Simulation summary

Task: estimate the DFT-r2SCAN result for K3SbBr6 (Fm-3m, #225).
Answer: volumetric mass density 2.972 g/cm³, average nearest-neighbor distance 3.084 Å, cell parameter a 11.71 Å and mean first-shell distance at the K site 3.928 Å

Q: What does DFT-PBEsol give for ZrPd2In (Fm-3m, #225)?
A: The cell parameter a is 6.533 Å, the volumetric mass density is 9.976 g/cm³ and the average nearest-neighbor distance is 2.829 Å.
Experiment gives it a = 6.536 Å (L2_1 Heusler, polycrystal, powder XRD).